Simulation summary

Within GGA-PBEsol, Al2Fe8Si (space group C2/m) (non-spin-polarized) is found to have a unit-cell parameter a of 11.40 angstrom, a unit cell dimension b of 3.921 angstrom, a unit-cell edge length c of 6.065 angstrom, a mass per unit volume of 7.560 g/cm^3 and an average nearest-neighbor distance ⟨d_NN⟩ of 2.303 angstrom. Within r²SCAN, In4BN4As (space group R3m) (at 1 GPa) is found to have a unit-cell parameter a of 3.273 angstrom, a unit-cell edge length c of 51.08 angstrom, a mass per unit volume of 6.317 g/cm^3, an average nearest-neighbor distance ⟨d_NN⟩ of 2.013 angstrom and an average distance from the In site to the atoms in its nearest-neighbour shell of 2.111 angstrom. Pt2CuZn (space group I4/mmm) was studied in GGA-PBEsol, where its unit-cell parameter a equals 3.953 angstrom, its unit-cell edge length c equals 6.968 angstrom, its mass per unit volume equals 15.83 g/cm^3, its average nearest-neighbor distance ⟨d_NN⟩ equals 2.635 angstrom and its shortest Pt–X distance (X any atom) equals 2.635 angstrom. ordered BCl1.5I1.5 (space group P-6) (under 0.5 GPa) was studied in HSE06+D3, where its unit-cell parameter a equals 6.892 angstrom, its unit-cell edge length c equals 6.817 angstrom, its mass per unit volume equals 3.012 g/cm^3, its average nearest-neighbor distance ⟨d_NN⟩ equals 1.920 angstrom, its minimum first-shell distance around Cl equals 1.734 angstrom and its longest Cl bond length in the first coordination shell equals 1.734 angstrom. VTi3O8 (space group Immm) was studied in r²SCAN, where its unit-cell parameter a equals 5.922 angstrom, its unit cell dimension b equals 6.443 angstrom, its unit-cell edge length c equals 6.475 angstrom, its mass per unit volume equals 4.336 g/cm^3, its average nearest-neighbor distance ⟨d_NN⟩ equals 1.936 angstrom and its minimum first-shell distance around O equals 1.916 angstrom. Within HSE, MoBa2O5 (space group I4mm) is found to have a unit-cell parameter a of 6.170 angstrom, a unit-cell edge length c of 7.900 angstrom, a mass per unit volume of 4.975 g/cm^3 and an average nearest-neighbor distance ⟨d_NN⟩ of 2.027 angstrom. K2TlPO4 (space group Imm2) (-0.75% biaxial strain in the (001) plane) was studied in HSE, where its unit-cell parameter a equals 5.672 angstrom, its unit cell dimension b equals 8.123 angstrom, its unit-cell edge length c equals 6.091 angstrom, its mass per unit volume equals 4.468 g/cm^3, its average nearest-neighbor distance ⟨d_NN⟩ equals 1.930 angstrom and its minimum first-shell distance around O equals 1.535 angstrom. Au2Rh3Fe2P (space group Pbam) was studied in GGA-PBE, where its unit-cell parameter a equals 5.119 angstrom, its unit cell dimension b equals 10.53 angstrom and its unit-cell edge length c equals 4.323 angstrom. Pb7SiC4 (space group P3m1) was studied in r2SCAN+rVV10, where its unit-cell parameter a equals 3.614 angstrom, its unit-cell edge length c equals 25.42 angstrom, its mass per unit volume equals 8.816 g/cm^3, its average nearest-neighbor distance ⟨d_NN⟩ equals 2.187 angstrom, its minimum first-shell distance around C equals 1.316 angstrom and its longest C bond length in the first coordination shell equals 2.281 angstrom. Al6Ga2N4Sb3As (space group Cm) (+4.5% [010] uniaxial strain) was studied in r²SCAN, where its unit-cell parameter a equals 12.84 angstrom, its unit cell dimension b equals 8.592 angstrom, its unit-cell edge length c equals 6.243 angstrom, its mass per unit volume equals 4.403 g/cm^3, its average nearest-neighbor distance ⟨d_NN⟩ equals 2.164 angstrom and its minimum first-shell distance around Sb equals 2.694 angstrom. Within r²SCAN, Al4PtNiIr4Mn2Hf4 (space group I-42m) is found to have a unit-cell parameter a of 6.183 angstrom, a unit-cell edge length c of 12.56 angstrom, a mass per unit volume of 13.52 g/cm^3 and an average nearest-neighbor distance ⟨d_NN⟩ of 2.668 angstrom. CoMn2Si3 (space group Cmmm) (+1.5% [100] uniaxial strain) was studied in r²SCAN, where its unit-cell parameter a equals 5.008 angstrom, its unit cell dimension b equals 8.243 angstrom, its unit-cell edge length c equals 3.930 angstrom, its mass per unit volume equals 5.181 g/cm^3, its average nearest-neighbor distance ⟨d_NN⟩ equals 2.413 angstrom and its minimum first-shell distance around Co equals 2.411 angstrom. Within r²SCAN, Ag2W2NbMo3 (space group Pmm2) (under 3 GPa) is found to have a unit-cell parameter a of 3.229 angstrom, a unit cell dimension b of 6.478 angstrom, a unit-cell edge length c of 6.203 angstrom, a mass per unit volume of 12.34 g/cm^3, an average nearest-neighbor distance ⟨d_NN⟩ of 2.722 angstrom and an average of the 14 shortest interatomic distances from the Mo site of 2.943 angstrom. Within r²SCAN, Sn2AuNi3 (space group P6_3/mmc) is found to have a unit-cell parameter a of 5.101 angstrom, a unit-cell edge length c of 8.789 angstrom, a mass per unit volume of 10.24 g/cm^3, an average nearest-neighbor distance ⟨d_NN⟩ of 2.582 angstrom, a minimum first-shell distance around Ni of 2.550 angstrom and a longest Ni bond length in the first coordination shell of 2.645 angstrom. Ge7Se6Te (space group C2/m) (under 6 GPa) was studied in r²SCAN, where its unit-cell parameter a equals 16.99 angstrom, its unit cell dimension b equals 3.906 angstrom, its unit-cell edge length c equals 9.540 angstrom, its mass per unit volume equals 6.279 g/cm^3, its average nearest-neighbor distance ⟨d_NN⟩ equals 2.729 angstrom and its minimum first-shell distance around Se equals 2.711 angstrom. CrLi2RbO4 (space group I-42m) (FM) was studied in GGA-PBEsol, where its unit-cell parameter a equals 5.363 angstrom, its unit-cell edge length c equals 7.229 angstrom, its mass per unit volume equals 3.440 g/cm^3 and its average nearest-neighbor distance ⟨d_NN⟩ equals 1.928 angstrom. TaSeS (space group R3m) (R3m configuration, 40% heteroatomic pairs) was studied in r2SCAN+D3(BJ), where its unit-cell parameter a equals 3.385 angstrom, its unit-cell edge length c equals 75.02 angstrom, its mass per unit volume equals 7.816 g/cm^3 and its average nearest-neighbor distance ⟨d_NN⟩ equals 2.508 angstrom. Mn4WHf (space group F-43m) (+4.5% [111] uniaxial strain) was studied in r²SCAN, where its unit-cell parameter a equals 6.804 angstrom, its mass per unit volume equals 12.30 g/cm^3, its average nearest-neighbor distance ⟨d_NN⟩ equals 2.499 angstrom, its minimum first-shell distance around Hf equals 2.759 angstrom, its longest Hf bond length in the first coordination shell equals 2.996 angstrom and its average transverse strain equals -1.410 %. Within r²SCAN, Ta2NbN3 (space group P-6) (+1.5% biaxial strain in the (0001) plane) is found to have a unit-cell parameter a of 5.293 angstrom, a unit-cell edge length c of 2.894 angstrom, a mass per unit volume of 11.75 g/cm^3, an average nearest-neighbor distance ⟨d_NN⟩ of 2.099 angstrom, a minimum first-shell distance around N of 2.055 angstrom and a longest N bond length in the first coordination shell of 2.199 angstrom. Within r²SCAN, ordered Sn0.2Ge0.4Si0.4 (space group Imm2) (+3% [100] uniaxial strain) is found to have a unit-cell parameter a of 4.183 angstrom, a unit cell dimension b of 4.058 angstrom, a unit-cell edge length c of 28.58 angstrom, a mass per unit volume of 4.383 g/cm^3, an average nearest-neighbor distance ⟨d_NN⟩ of 2.475 angstrom and a minimum first-shell distance around Si of 2.407 angstrom. Within HSE, CdBa2SeO6 (space group Fm-3m) is found to have a unit-cell parameter a of 8.164 angstrom, a mass per unit volume of 6.860 g/cm^3 and an average nearest-neighbor distance ⟨d_NN⟩ of 2.072 angstrom. InPd3Mg4 (space group P4/mmm) (+2.4% [001] uniaxial strain) was studied in r²SCAN, where its unit-cell parameter a equals 4.434 angstrom, its unit-cell edge length c equals 6.962 angstrom, its mass per unit volume equals 6.446 g/cm^3, its average nearest-neighbor distance ⟨d_NN⟩ equals 2.774 angstrom, its minimum first-shell distance around Mg equals 2.726 angstrom and its longest Mg bond length in the first coordination shell equals 3.173 angstrom. Within HSE, CdHg3MgTe5 (space group R3m) (at 1.5 GPa) is found to have a unit-cell parameter a of 4.580 angstrom, a unit-cell edge length c of 55.86 angstrom, a mass per unit volume of 6.757 g/cm^3, an average nearest-neighbor distance ⟨d_NN⟩ of 2.795 angstrom, a minimum first-shell distance around Hg of 2.805 angstrom and a longest Hg bond length in the first coordination shell of 2.815 angstrom. AgRaSF (space group P4/nmm) was studied in r²SCAN, where its unit-cell parameter a equals 4.336 angstrom, its unit-cell edge length c equals 9.523 angstrom, its mass per unit volume equals 7.141 g/cm^3 and its average nearest-neighbor distance ⟨d_NN⟩ equals 2.701 angstrom.